Compound & Space group & System & Method & Remark & Result & observed \\
\hline
MgCu3S2Se2 & P3m1 & - & DFT-PBEsol & - & DOS near E$_F$ (about ±0.2 eV) 0.600 states/eV per atom; polycrystalline shear modulus in the Voigt-Reuss-Hill approximation 14.93 GPa; E$_{VRH}$ 42.04 GPa; elastic stiffness coefficient c$_{11}$ 96.57 GPa; elastic stiffness coefficient c$_{12}$ 70.04 GPa; elastic stiffness coefficient c$_{13}$ 56.84 GPa & - \\
bismuth titanium oxide (Bi$_4$Ti$_3$O$_{12}$) & C2/m & - & DFT-PBE & - & hole effective mass (harmonic mean over directions) 1.671 m_0 & - \\
mercury sulfide (HgS) & P3$_2$21 & - & GLLB-SC & doubtful & hole effective mass (harmonic mean over directions) 1.724 m_0 & - \\
Sb2CS & R3m & - & DFT-PBE & - & lowest optical phonon frequency at Γ (imaginary shown as negative) 30.80 cm-1 & - \\
silver iron tin sulfide (Ag$_2$FeSnS$_4$) & I$\bar{4}$2m & - & DFT-PBEsol & - & net magnetic moment μ 0.5 μB per atom & - \\
Ru$_4$HgPb intermetallic & P$\bar{6}$m2 & - & MACE-MPA-0 (machine-learned potential) & - & average volume per atom 16 Å3/atom & - \\
cubic SrSnO$_3$ & - & - & DFT-PBE & - & lowest optical phonon frequency at Γ (imaginary shown as negative) 44.87 cm-1 & - \\
Ge1 O1 S4 Ta3 & P$\bar{6}$m2 & - & PET-OMat-S (machine-learned potential) & - & elastic stiffness coefficient c$_{11}$ 79.01 GPa; elastic stiffness coefficient c$_{12}$ 91.72 GPa; elastic stiffness coefficient c$_{13}$ 44.95 GPa; elastic stiffness coefficient c$_{33}$ 208.1 GPa; elastic stiffness coefficient c$_{44}$ 42.04 GPa & - \\
Ge2 Hf1 O8 Zr1 & P2 & (100) in-plane biaxial strain of -0.5% & HSE06@PBE & - & calculated minimum direct energy gap 5.534 eV & - \\
lanthanum yttrium oxide (La$_3$YO$_6$) & R$\bar{3}$ & (0001) in-plane biaxial strain of -3% & revPBE & - & calculated band-gap energy 3.9 eV & - \\
cubic BaSnO3 & Pm-3m & +2.4% biaxial strain in the (110) plane & DFT-PBE & - & energy relative to the unstrained structure 13.71 meV per atom; average in-plane normal stress (+ tensile, − compressive) 6.189 GPa & - \\
lanthanum lutetium oxide (LaLuO$_3$) & P2$_1$/m & - & PBEsol+D3(BJ) & - & average volume per atom 14 Å3/atom & - \\
ordered Ta$_{0.5}$Nb$_{0.5}$N & P4/mmm & - & SevenNet-l3i5 (machine-learned potential) & - & elastic stiffness coefficient c$_{44}$ 1.52 GPa; ν$_{VRH}$ 0.453; longitudinal wave speed c$_L$ in a polycrystal 5.618 km s⁻¹; shear sound speed (polycrystalline) 1.653 km s⁻¹; Θ$_D$ (elastic) 253.0 K & - \\
Bi1 I1 O2 Sr1 & Cmcm & - & HSE06@PBE & - & calculated band-gap energy 3.8 eV & - \\
ordered ZnS$_{0.5}$Se$_{0.5}$ & P$\bar{4}$m2 & (001) in-plane biaxial strain of +1% & PET-OMat-S (machine-learned potential) & - & energy relative to the unstrained structure 1.129 meV per atom; average in-plane normal stress (+ tensile, − compressive) 0.824 GPa & - \\
La2NiSiO6 & P4/mmm & at 3 GPa & DFT-PBEsol & not the ground state & unit-cell edge length a 3.720 Å; lattice parameter c 7.664 Å; crystallographic density D$_x$ 7.210 g cm⁻³; nearest-neighbor distance averaged over all atoms 1.961 Å; minimum first-shell coordination distance d$_{min}$ of Ni 1.860 Å; largest Ni–ligand distance in the first coordination shell 1.860 Å & - \\
magnesium aluminum oxide (MgAl$_2$O$_4$) & R3m & - & SevenNet-0 (machine-learned potential) & - & ΔH$_f$ -3.0 eV/atom & MgAl2O4 (spinel, Fd-3m): formation enthalpy -2303.6 kJ/mol (298 K) \\
strontium zirconium ruthenium oxide (Sr$_2$ZrRuO$_6$) & I4/m & - & DFT-PBE & doubtful: it includes the strain energy of another functional's geometry & ΔH$_f$ -2.6 eV/atom & - \\
Hf1 N8 Si5 & R$\bar{3}$m & - & GFN1-xTB (tight binding) & without LO-TO splitting & highest optical phonon frequency at Γ 759 cm-1 & - \\
rubidium silver fluoride (RbAgF$_3$) & Pm$\bar{3}$m & initialized in Pm-3m symmetry & DFT (LDA) & - & ΔH$_f$ -2.0 eV/atom & - \\
SrMnIn$_2$ intermetallic & I4/mmm & - & DFT (LDA) & not the ground state & average volume per atom 25 Å3/atom & - \\
SrMg$_2$Bi$_2$ intermetallic & P$\bar{3}$m1 & in the CaMg$_2$Bi$_2$ lattice & DFT-HSE06 & - & calculated minimum direct energy gap 1.252 eV & - \\
Hf3 S1 Se5 & R3 & (0001) in-plane biaxial strain of -0.5% & r²SCAN+D3(BJ) & - & unit-cell edge length a 6.415 Å; lattice parameter c 18.53 Å; crystallographic density D$_x$ 7.259 g cm⁻³; nearest-neighbor distance averaged over all atoms 2.600 Å; minimum first-shell coordination distance d$_{min}$ of S 2.529 Å; largest S–ligand distance in the first coordination shell 2.529 Å & - \\
Nb3N5 & Cmcm & - & revPBE & - & ΔH$_f$ -1.0 eV/atom & - \\